crystal & case & method & remark & isotropic hyperfine parameter A_iso of ¹⁴N [MHz] & axial part b of the ¹⁴N hyperfine interaction (A∥ = a_iso + 2b) [MHz] \\
\hline
wurtzite aluminium nitride & Be-on-Al substitution adjacent to a Sc-on-Al substitution (BeAl–ScAl), charge +1, spin 1, about C1 symmetry, nucleus: N with 3 Al at 1.89 Å, with the most spin & r2SCAN on HSE06 geometries & in a test radical the isotropic part was over 25% off the all-electron value & 21.1 & 17.1 \\